First-principles data

At the r2SCAN+U level, β-V2O(PO4) (space group I41/amd, No. 141) shows a formation enthalpy of -2.52 eV per atom.
According to HSE06+D3, Cs4BiBr3 (space group Imma, No. 74) has a magnetic moment of 0.00 Bohr magnetons per atom.
According to r2SCAN, Ra2PaSbO6 (space group R3, No. 146) has a magnetic moment of 0.00 Bohr magnetons per atom.
According to PBE, LaCu2SbS4 (space group P21) has a cell volume per atom of 22.4 Å^3/atom.
At the r2SCAN level, Zr5Ga3Si (space group P63/mcm, No. 193) shows a magnetic moment of 0.00 Bohr magnetons per atom.
According to r2SCAN+rVV10, Ba2InO3F (space group P4/nmm, No. 129) has a cell volume per atom of 17.1 Å^3/atom.
According to r2SCAN+rVV10, K2NiVCl6 (space group I4/m, No. 87) has a calculated band gap E_g of 0.49 eV.
According to r2SCAN, CoO(OH) (space group Pmn21, No. 31) (spin-restricted) has a B_0 of 228 GPa.